First-principles data

## CuAlTe2, neutral Cu vacancy in a sheet, 36-atom cell
HSEsol results
remark: doubtful: the run may have ended in a false, metastable or unconverged electronic or spin state
CBM depth below vacuum: 5.07 eV

## β-silver gallium oxide (100) surface, 10.9 Å film
GGA-PBEsol results
CBM depth below vacuum: 5.44 eV